Calculated properties

We ran Tersoff (force field) on SiGe (space group Imm2) and found that its volume is 21 Å3/atom.
We ran PW91 on ordered In0.5GaAl0.5O3 (space group R3, #146) (remark: doubtful: it includes the strain energy of another functional's geometry) and found that its ΔE_f is -2.0 eV/atom.
When ordered Sc0.25In0.75N (space group Cm, #8) is calculated with DFT-LDA, the volume is 15 Å3/atom.
We ran rSCAN on ordered GaTe0.25Se0.5S0.25 (space group Cm, #8) ((001)-plane biaxial strain: +2.4%, cell clamped out of plane) and found that its theoretical smallest direct gap is 0.969 eV.
We ran GGA-PBEsol on cristobalite-type BAsO4 ((110)-plane biaxial strain: +3%, cell clamped out of plane) (remark: without LO-TO splitting) and found that its maximum zone-center phonon frequency (no LO-TO splitting) is 940 cm-1.
We ran mBJ on ordered YIn1.5Al0.5N3 (space group Cm, #8) and found that its reciprocal of the direction-averaged inverse hole effective mass is 0.802 m_0.
We ran r²SCAN on HfMoN2 (space group P-6m2) (+2% biaxial strain in the (0001) plane) and found that its min. optical phonon freq. at Γ (imag. as negative) is 82.17 cm-1.
When ordered Zr1.5Ti0.5NbN3 (space group Pm, #6) (+2% uniaxial strain parallel to [100]) is calculated with GGA-PBE, the near-Fermi-level density of states (DOS, window half-width ≈ 0.4 eV) is 0.388 states/eV per atom, the energy difference ΔE with respect to the unstrained lattice is 4.535 meV/atom and the uniaxial stress (tension positive) is 6.569 GPa.
When LaBiAl2O6 (space group P-3m1, #164) is calculated with GGA-PBEsol, the CBM effective mass is 0.46 m_0.
When PdNiSi2 (space group P4mm) is calculated with DFT-LDA, the min. optical phonon freq. at Γ (imag. as negative) is 153.2 cm-1.
When TiSiC2 (space group R3m) is calculated with GGA-PBEsol, the K_0 is 190 GPa.
We ran GGA-PBE on CdZn6O7 (space group C2/m, #12) (remark: doubtful) and found that its reciprocal of the direction-averaged inverse hole effective mass is 0.794 m_0.